According to r²SCAN molecular dynamics, one impact of a neutral 25 eV F atom on W(110) without adsorbates (incidence: normal, aim offset: 0.1 Å from the highest W, impact parameters: 0.10 Å (W, top) and 1.48 Å (W, 2.1 Å below top), slab: 0 K, depth origin: highest host atom (negative = above)) (remark: the pseudopotentials make the closest collision's repulsion too high; one trajectory, not a mean) has a slab kinetic energy at 0.5 fs of 0.00 eV, a slab kinetic energy at 4.3 fs of 0.00 eV, a slab kinetic energy at 8 fs of 0.01 eV, a slab kinetic energy at 12.7 fs of 1.07 eV, a slab kinetic energy at 13.4 fs of 2.20 eV and a slab kinetic energy at 18.9 fs of 7.83 eV.